{"formula": "cubic V4Co3Ru intermetallic", "sg": "No. 229", "xc": "DFT-HSE06", "remark": "doubtful: the cells may be in different spin or electronic states, so their differences needn't come from the stated change", "energy of mixing from VRu and VCo in the Pm-3m structure [meV/atom]": -15.80}